{"formula": "RhTe", "sg": "P21/c", "xc": "r²SCAN+rVV10", "modulus of rigidity (G) [GPa]": 55, "elastic modulus [GPa]": 144}
{"formula": "CeUSb2", "sg": "Fd-3m", "xc": "r²SCAN", "net spin moment [μB/atom]": 1.0}
{"formula": "RhBi", "sg": "P4/nmm", "xc": "r²SCAN", "bulk elastic modulus [GPa]": 26}
{"formula": "FeReO5", "sg": "P4/n", "xc": "r²SCAN+U", "atomic volume [Å³ per atom]": 13}
{"formula": "Tl₂CaTe₂", "sg": "P3̄m1", "xc": "r²SCAN+rVV10", "calculated VBM–CBM gap [eV]": 0.5}
{"formula": "monoclinic TlGaSe₂", "case": "no spin", "xc": "r²SCAN+rVV10", "density ρ [g/cm³]": 6.44, "cohesive energy [eV atom⁻¹]": 3.36, "lab value": "TlGaSe2 (C2/c): density = 6.4 g/cm³"}
{"formula": "Cu₂GeO₃", "sg": "P6₃/m", "xc": "r²SCAN", "surface energy weighted by Wulff facet area fractions [J/m²]": 0.24, "equilibrium crystal shape (ECS) flatness": 1, "crystal elongation from the Wulff construction": 3.02, "sphericity Ψ of the equilibrium particle shape": 0.77, "formation energy of a 5 nm nanoparticle [eV atom⁻¹]": -0.974}
{"formula": "LuHf₂O₄N", "sg": "Cmcm", "xc": "HSE", "atomic volume [Å³ per atom]": 14}
{"formula": "BaLuYSn₂Se", "sg": "Pmmn", "xc": "DFT-LDA", "modulus of rigidity (G) [GPa]": 33, "elastic modulus [GPa]": 85}
{"formula": "Rb₃Sc₂AlF₁₂", "sg": "P3₁", "xc": "r²SCAN", "electronic contribution to the dielectric constant from r2SCAN": 2.01}
{"formula": "BiZnO₃", "sg": "R3", "xc": "HSE", "net spin moment [μB/atom]": 0.0}
{"formula": "Ti₂CoAl₃", "sg": "R3̄m", "case": "(101̄1) face", "xc": "r²SCAN", "surface energy per unit area [J/m²]": 1.8}
{"formula": "ErAl₃Ge₃", "sg": "R3̄", "case": "(101̄1) face", "xc": "r²SCAN", "surface energy per unit area [J/m²]": 0.9}
{"formula": "Li6Bi7Te14", "sg": "R-3", "xc": "r²SCAN+rVV10", "atomic volume [Å³ per atom]": 30}
{"formula": "NaTl₈YTe₆", "sg": "I4/m", "xc": "r²SCAN+rVV10", "bulk elastic modulus [GPa]": 31}
{"formula": "Zn₃₈PdO₄₀", "sg": "P3m1", "xc": "HSE", "calculated band gap including spin-orbit coupling [eV]": 2.40, "E_hull (compound itself excluded from the hull) [meV/atom]": 29}
{"formula": "GeIrSe", "sg": "P2₁/c", "xc": "r²SCAN", "net spin moment [μB/atom]": 0.0}
{"formula": "SnTa₂O₆", "sg": "C2", "xc": "r²SCAN", "net spin moment [μB/atom]": 0.0}
{"formula": "ZrTa₃C₃As₂", "sg": "P2/m", "xc": "r²SCAN", "modulus of rigidity (G) [GPa]": 40, "elastic modulus [GPa]": 102}
{"formula": "VReSi₄", "sg": "P2₁/m", "xc": "r²SCAN", "density ρ [g/cm³]": 7.24, "E_hull (compound itself excluded from the hull) [meV/atom]": 25, "cohesive energy [eV atom⁻¹]": 5.56, "D(EF) [per eV per atom]": 0.14}
{"formula": "Sc₄RuPd₃", "sg": "P4/mmm", "xc": "r²SCAN", "atomic volume [Å³ per atom]": 17}
{"formula": "Pr₄MgNi", "sg": "F4̄3m", "xc": "r²SCAN", "atomic volume [Å³ per atom]": 30}
{"formula": "NaGdMg₂Mo₆O₁₆", "sg": "P3m1", "xc": "r²SCAN+U", "atomic volume [Å³ per atom]": 12}
{"formula": "LiCa₂Mg₂AlN₄", "sg": "P2₁/c", "xc": "DD-r²SCANH", "Eg^dir − Eg (DD-r2SCANH) [eV]": 0.00}
{"formula": "Cs₂PdAu₂", "sg": "Cmce", "case": "(041) face", "xc": "r²SCAN+rVV10", "surface energy per unit area [J/m²]": 0.4}
{"formula": "LiLaO(O₂)", "sg": "P2₁/c", "xc": "derived from HSE06, and from the study of self-trapping (r²SCAN, with the carrier's self-interaction removed)", "calculated energy gap minus the level depth of the self-trapped hole polaron [eV]": 2.48}
{"formula": "SrSi₄O₉", "sg": "P6̄c2", "xc": "HSE06 with spin-orbit coupling where it matters, at 300 K", "electron density-of-states effective mass (HSE06) [m_e]": 0.53}
{"formula": "Hf₄TlC₂Bi₃", "sg": "P3̄m1", "case": "(0001) face", "xc": "r²SCAN", "remark": "on (0001), next to Bi and Tl", "E_ads(dissociated H₂, adjacent fragments, r2SCAN) [eV]": 1.68}
{"formula": "Rb₂MgSnO₄", "sg": "I4̄", "case": "(100) face", "xc": "r²SCAN", "r2SCAN molecular adsorption energy of H₂ [eV]": -0.12}
{"formula": "GeNF", "sg": "P3̄m1", "xc": "r²SCAN", "electronic contribution to the dielectric constant from r2SCAN": 3.34}
{"formula": "BaSc₆Te₈", "sg": "P2/m", "xc": "GGA-PBEsol", "E_surf for the lowest-energy termination of the most easily formed face [J/m²]": 0.40}
{"formula": "HgZn₃S₄", "sg": "Pmn2₁", "xc": "HSE", "calculated VBM–CBM gap [eV]": 2.4}